DFT results

Compound, Symmetry, Theory, "Theoretical smallest direct band-gap energy E_g,dir [eV]"
MgHf2N2S2, R-3m, HSE, 3.52